First-principles data

Formula & Case & Method & Remark & Result \\
\hline
fluorinated α-Al2O3(0001), with 15.3 F per nm² & ligand transfer F* + SiHCl(CH3)2 → H* + SiFCl(CH3)2, which hands H to a top Al atom (originally bonded to 3 O and 3 F), 1.37 nm² cell & HSE06-D3(BJ)//r²SCAN+rVV10 & r2SCAN+rVV10 missed its lab check on barriers & activation energy from the adsorbed state 2.97 eV; apparent activation barrier relative to the separated reactants 2.58 eV; activation energy of the reverse reaction, measured from the adsorbed products 2.37 eV; overall activation barrier including product desorption (maximum energy increase from any state to a subsequent one) 2.97 eV \\
amorphous InGaZnO4 of low density (5.24 g/cm³) & Ga atom (bonded to 4 O; 3.85 Å from the defect) at an O vacancy (charge 0; the missing O was bonded to 2 Ga and 1 Zn; nearest metals Ga at 1.6 Å, Ga at 1.7 Å, Zn at 2.6 Å, Ga at 3.3 Å and Zn at 3.5 Å) & r2SCAN meta-GGA & such values missed their lab check; a learned potential made the glass & gallium-71 quadrupolar coupling C_Q 13.9 MHz; quadrupolar asymmetry 0.18 \\
sinoite (disilicon dinitride oxide) & Al$_{Si}$-v$_{N}$ complex, charge -1, spin 1/2, about C1 symmetry, nucleus: Si with 1 O at 1.65 Å and 2 N at 1.74 to 1.77 Å, 2.99 Å from the atom with the most spin & PBEsol on HSE06 geometries & the isotropic part lacks core polarization & A$_{iso}$(²⁹Si) -606 MHz; b(²⁹Si) (A∥ = a + 2b) -29.1 MHz \\
the gas-phase reaction ZrCp(NMe2)3 + H2O → ZrCp(NMe2)2(OH) + HNMe2 & - & r²SCAN-D4//PBE0-D3(BJ) & not checked against measurements & ΔH_298K for the reaction -62.2 kJ mol⁻¹ \\
MoO$_{2}$(CH$_{3}$)I* → MoO$_{2}$I* + CH$_{3}$* on Mo(110) & - & harmonic transition-state theory on RPBE//rev-vdW-DF2 & the barrier may be too low, as DFT didn't follow the whole path & log10 of the forward rate coefficient in s⁻¹ at 200 °C 9.9; log10 of the forward rate coefficient in s⁻¹ at 300 °C 10.5; log10 of the forward rate coefficient in s⁻¹ at 400 °C 10.9 \\
O at the asymmetric 86° grain boundary (8 -9 1 5)/(4 -3 -1 -15) in hcp Ru & lowest arrangement found, 7.72 solute atoms per nm² & DFT (PBEsol) & not checked against measurements; the solute changed the boundary's structure; a lower structure may exist & mean segregation energy per solute atom from the most favorable site in bulk Ru, negative if bound -2.78 eV \\
methylated amorphous SiO$_{2}$ with 2.8 × 10¹⁴ Si-CH$_{3}$/cm² and 1.4 × 10¹⁴ OH/cm² (SiOCH model) & reaction O-H* + HfCpCl3 → O-Hf(C5H5)Cl2* + HCl (HfCpCl3 = trichloro(cyclopentadienyl)hafnium), simulation cell cross-section 1.45 nm² & rev-vdW-DF2//r²SCAN+rVV10 & r2SCAN+rVV10 missed its lab check on barriers; one patch of a glass that a learned potential made; the slab may have a lower form & activation barrier from the adsorbed state 0.38 eV; ΔE$_{TS}$ (vs. separated reactants) -0.24 eV \\
unsupported (001) slab of rutile TiO$_{2}$ (space group P42/mnm) containing 7 cation layers & bare surfaces & one-shot HSE06 on r²SCAN+rVV10 orbitals and geometries & not checked against measurements; the k-mesh can miss a band edge & mean ionization potential (IP) of the top and bottom surfaces 6.81 eV \\
amorphous indium gallium zinc oxide with an atomic ratio of In:Ga:Zn = 1:3:6 & Zn atom (bonded to 4 O at 1.90 to 2.17 Å), quenched structure 1, no defects & HSE06 on r²SCAN geometries & such values missed their lab check; a learned potential made the glass & ⁶⁷Zn quadrupolar coupling constant C_Q 28.1 MHz \\
isolated neutral As–Kr diatomic system & different orbitals for different spins, lowest state found & scalar-relativistic ωB97M-V & unlike r2SCAN's & N$_{α}$ − N$_{β}$ at R = 0.5 Å 1 \\
gaseous IrHF3⁺ & singlet, cation of: trifluorohydridoiridium & ωB97M-V//ωB97X-D3(BJ) & - & singlet–triplet electronic energy gap (E$_{T}$ − E$_{S}$) 0.46 eV \\
t-ZrO$_{2}$ (space group P42/nmc) with 6.25% Y on cation sites, 1.56% compensating V_O and 3.12% uncompensated V_O, each per O site & unstressed, disorder represented by a single Zr$_{30}$Y$_{2}$O$_{61}$ quasirandom cell & HSE06 on r²SCAN+rVV10 geometries & the same calculation in r2SCAN+rVV10 missed its lab check & relative energy with respect to the ferroelectric Pca2_1 phase -8.5 meV per formula unit \\